With r2SCAN, we obtain for Ge1 Mn6 Si1 [P4/mmm] a small-sphere absorption in water over the 400–700 nm range of 12 μm²/μm³ and a small-sphere absorption in water over the 700–1350 nm range of 4.3 μm²/μm³.
With r2SCAN, we obtain for Al1 Mg2 P2 Ru5 [P4/mbm] a small-sphere absorption in water over the 400–700 nm range of 16 μm²/μm³ and a small-sphere absorption in water over the 700–1350 nm range of 9.1 μm²/μm³.
Calculations on La2 Mg4 Pd1 Pt1 [Amm2] with r2SCAN yield a small-sphere absorption in water over the 400–700 nm range of 21 μm²/μm³ and a small-sphere absorption in water over the 700–1350 nm range of 5.4 μm²/μm³.
With r2SCAN, we obtain for Ru1 S6 Ta3 [P6_322] a small-sphere absorption in water over the 400–700 nm range of 11 μm²/μm³ and a small-sphere absorption in water over the 700–1350 nm range of 5.3 μm²/μm³.
With r2SCAN, we obtain for Cr1 Ga1 Rh1 Ti1 [F-43m] a small-sphere absorption in water over the 400–700 nm range of 8.6 μm²/μm³ and a small-sphere absorption in water over the 700–1350 nm range of 2.5 μm²/μm³.
Calculations on Au3 Ca1 Sc2 [P4/mmm] with r2SCAN yield a small-sphere absorption in water over the 400–700 nm range of 29 μm²/μm³ and a small-sphere absorption in water over the 700–1350 nm range of 6.9 μm²/μm³.
With r2SCAN, we obtain for Ir1 Ru1 Sc4 [P4/mmm] a small-sphere absorption in water over the 400–700 nm range of 18 μm²/μm³ and a small-sphere absorption in water over the 700–1350 nm range of 5.7 μm²/μm³.
Calculations on Ag1 Al4 Rh1 Y2 [Amm2] with r2SCAN yield a small-sphere absorption in water over the 400–700 nm range of 17 μm²/μm³ and a small-sphere absorption in water over the 700–1350 nm range of 5.1 μm²/μm³.
With r2SCAN, we obtain for CaZn3Si [Imma] a small-sphere absorption in water over the 400–700 nm range of 11 μm²/μm³ and a small-sphere absorption in water over the 700–1350 nm range of 7.1 μm²/μm³.
Calculations on Mn4InGeC2 [P-6m2] with r2SCAN yield a small-sphere absorption in water over the 400–700 nm range of 11 μm²/μm³ and a small-sphere absorption in water over the 700–1350 nm range of 3.8 μm²/μm³.
With r2SCAN, we obtain for NiRuZnGe [F-43m] a small-sphere absorption in water over the 400–700 nm range of 17 μm²/μm³ and a small-sphere absorption in water over the 700–1350 nm range of 6.7 μm²/μm³.
Calculations on Ca1 Ru1 Sb2 [P4/nmm] with r2SCAN yield a small-sphere absorption in water over the 400–700 nm range of 21 μm²/μm³ and a small-sphere absorption in water over the 700–1350 nm range of 4.8 μm²/μm³.
Calculations on Au1 Rh1 Te2 [R-3m] with r2SCAN+rVV10 yield a small-sphere absorption in water over the 400–700 nm range of 12 μm²/μm³ and a small-sphere absorption in water over the 700–1350 nm range of 2.3 μm²/μm³.
With r2SCAN, we obtain for Ge6 Ru7 Zr4 [Im-3m] a small-sphere absorption in water over the 400–700 nm range of 8.4 μm²/μm³ and a small-sphere absorption in water over the 700–1350 nm range of 2.8 μm²/μm³.
With r2SCAN, we obtain for Y2Ru2Ge [C2/c] a small-sphere absorption in water over the 400–700 nm range of 12 μm²/μm³ and a small-sphere absorption in water over the 700–1350 nm range of 4.0 μm²/μm³.
Calculations on Ba2PdAg3Bi4 [P-4m2] with r2SCAN+rVV10 yield a small-sphere absorption in water over the 400–700 nm range of 19 μm²/μm³ and a small-sphere absorption in water over the 700–1350 nm range of 9.8 μm²/μm³.
With r2SCAN, we obtain for Ga1 Pd2 Sc2 [Immm] a small-sphere absorption in water over the 400–700 nm range of 19 μm²/μm³ and a small-sphere absorption in water over the 700–1350 nm range of 6.7 μm²/μm³.
With r2SCAN, we obtain for Fe4 Mg1 Rh5 [P4/mmm] a small-sphere absorption in water over the 400–700 nm range of 9.8 μm²/μm³ and a small-sphere absorption in water over the 700–1350 nm range of 4.0 μm²/μm³.
Calculations on BaPd4Ge [C2/m] with r2SCAN yield a small-sphere absorption in water over the 400–700 nm range of 19 μm²/μm³ and a small-sphere absorption in water over the 700–1350 nm range of 6.4 μm²/μm³.
Calculations on Rh2 Sc6 Sn1 [Immm] with r2SCAN yield a small-sphere absorption in water over the 400–700 nm range of 16 μm²/μm³ and a small-sphere absorption in water over the 700–1350 nm range of 5.2 μm²/μm³.
With r2SCAN, we obtain for Ca2In5Ga [I4/mmm] a small-sphere absorption in water over the 400–700 nm range of 9.5 μm²/μm³ and a small-sphere absorption in water over the 700–1350 nm range of 1.8 μm²/μm³.
Calculations on BaYMn2S5 [P4/mmm] with r2SCAN yield a small-sphere absorption in water over the 400–700 nm range of 5.6 μm²/μm³ and a small-sphere absorption in water over the 700–1350 nm range of 6.3 μm²/μm³.
Calculations on Ru3 Ta1 Y2 [Cmmm] with r2SCAN yield a small-sphere absorption in water over the 400–700 nm range of 12 μm²/μm³ and a small-sphere absorption in water over the 700–1350 nm range of 5.1 μm²/μm³.
With r2SCAN, we obtain for Al3 Ga4 Mo2 [C2/m] a small-sphere absorption in water over the 400–700 nm range of 6.9 μm²/μm³ and a small-sphere absorption in water over the 700–1350 nm range of 3.7 μm²/μm³.